First-principles data

ScAl in Pm-3m, dissolved Mo, rich limits set by the pure elements or spontaneous vacancies, ignoring other compounds by PBEsol on r2SCAN geometries (remark: the same calculation in r2SCAN missed its lab check; this route is in doubt) => equilibrium activation energy Q for diffusion via Sc vacancies in the Sc-rich limit, measured from its lowest-energy site 5.10 eV, equilibrium E$_{a}$ for Al-vacancy-assisted diffusion from the ground-state site, Sc-rich 3.50 eV, equilibrium E$_{a}$ for Sc-vacancy-assisted diffusion from the ground-state site, Al-rich 2.30 eV, equilibrium activation energy Q for diffusion via Al vacancies in the Al-rich limit, measured from its lowest-energy site 4.43 eV